Calculated properties

r2SCAN meta-GGA gives the hafnium silver silicide Hf4AgSi4 (C2/m) a V/N of 17.0 Å^3/atom.
r2SCAN meta-GGA predicts that the francium lithium americium oxide FrLiAm2O4 (Cmcm) has a site-projected magnetic moment of Am of 5.38 Bohr magnetons.
r2SCAN meta-GGA gives the lutetium yttrium nitride LuYN2 (R-3m) a mean atoms-in-molecules (AIM) basin volume for Lu of 12.3 Å3, a mean atoms-in-molecules (AIM) basin volume for Y of 12.7 Å3 and a mean atoms-in-molecules (AIM) basin volume for N of 15.4 Å3.
r²SCAN+rVV10 gives the calcium indium uranium telluride CaIn2UTe4 (P2/m) a Fermi-level DOS including spin-orbit effects of 0.34 per eV per atom.
r2SCAN meta-GGA gives LaCdB5O10 (P2_1/c) a 5d-projected electron count per La site in the occupied bands of 1.1, an occupied La 5d band centre relative to the VBM of -2.86 eV, a 4f-projected electron count per La site in the occupied bands of 0.2, an occupied La 4f band centre relative to the VBM of -1.92 eV, a 4d-projected electron count per Cd site in the occupied bands of 9.9 and an occupied Cd 4d band centre relative to the VBM of -5.95 eV.
r2SCAN meta-GGA gives the Pr-Fe-Tl compound Pr6Fe13Tl (I4/mcm) a 5d-projected electron count per Pr site in the occupied bands of 2.3, a band center ε_5d − EF of occupied Pr states of -1.40 eV, a 3d-projected electron count per Fe site in the occupied bands of 6.7, a band center ε_3d − EF of occupied Fe states of -2.50 eV, a 6s-projected electron count per Tl site in the occupied bands of 1.4 and a band center ε_6s − EF of occupied Tl states of -6.72 eV.
r²SCAN+rVV10 predicts that Re2OBr8 (P-1) has an absolute value of eQV_zz/h at the oxygen nucleus of 1.91 MHz and a highest nuclear quadrupole resonance frequency of oxygen of 0.561 MHz.
r²SCAN+U predicts that the lithium thallium neptunium bromide LiTlNpBr5 (C2/c) has an average QTAIM charge of Li of 0.90 e, an average QTAIM charge of Tl of 0.74 e, an average QTAIM charge of Np of 2.01 e and an average QTAIM charge of Br of -0.73 e.
r2SCAN meta-GGA gives the Mg-In compound Mg4In3 (I4/mmm) a 5s-projected electron count per In site in the occupied bands of 1.5, a band center ε_5s − EF of occupied In states of -5.32 eV, a 5p-projected electron count per In site in the occupied bands of 2.8 and a band center ε_5p − EF of occupied In states of -2.86 eV.
r2SCAN meta-GGA gives NaLa2RhO6 (P21/c) a mean atoms-in-molecules (AIM) basin volume for Na of 7.0 Å3, a mean atoms-in-molecules (AIM) basin volume for La of 18.2 Å3, a mean atoms-in-molecules (AIM) basin volume for Rh of 9.9 Å3 and a mean atoms-in-molecules (AIM) basin volume for O of 13.2 Å3.
r2SCAN meta-GGA gives the Sc-Pt-Al compound Sc5PtAl4 (P4/mmm) a resistivity × MFP, worst axis of 37.8 ×10⁻¹⁶ Ω m².
r²SCAN+rVV10 gives C11H8HgI3N3O (C2/m) a 5d-projected electron count per Hg site in the occupied bands of 9.9, an occupied Hg 5d band centre relative to the VBM of -6.49 eV, a 2p-projected electron count per C site in the occupied bands of 2.6, an occupied C 2p band centre relative to the VBM of -5.17 eV, a 2p-projected electron count per O site in the occupied bands of 4.6 and an occupied O 2p band centre relative to the VBM of -3.16 eV.
r2SCAN meta-GGA predicts that CuZnSeS (R3m) has an electric field gradient Vzz at Cu of -1.35 ×10²¹ V/m², a (Vxx − Vyy)/Vzz at the Cu site of 0.00, an absolute value of eQV_zz/h at the copper nucleus of 7.18 MHz, a highest nuclear quadrupole resonance frequency of copper of 3.59 MHz, an electric field gradient Vzz at Zn of -0.87 ×10²¹ V/m² and a (Vxx − Vyy)/Vzz at the Zn site of 0.00.
r²SCAN+rVV10 gives the barium lanthanum indium sulfide Ba2LaInS5 (Cmc2_1) a ΔE(VB1–VB2) of 0.00 eV.
r2SCAN meta-GGA gives CdTh2N2Se2 (P42/nmc) an in-plane electron effective mass m*ab of 0.24 mₑ and an electron effective mass along [001] of 0.50 mₑ.
r2SCAN meta-GGA gives the bismuth zirconium oxide BiZrO4 (Cmmm) an elastic constant C11 of 317 GPa, an elastic constant C12 of 8.3 GPa, an elastic constant C13 of 107 GPa, an elastic constant C22 of 338 GPa, an elastic constant C23 of 146 GPa and an elastic constant C33 of 356 GPa.